- zincblende Ge<sub>0.5</sub>Si<sub>0.5</sub>, substitutional Ag on the Ge site: r²SCAN silver Bader net charge at a total defect charge of 0 -0.52 e, silver Bader net charge at a total defect charge of -1 -0.62 e, silver Bader net charge at a total defect charge of -2 -0.65 e
- c-diindium trioxide, Ag at an interstitial site: r²SCAN silver Bader net charge at a total defect charge of +3 0.93 e, silver Bader net charge at a total defect charge of +2 0.76 e, silver Bader net charge at a total defect charge of +1 0.54 e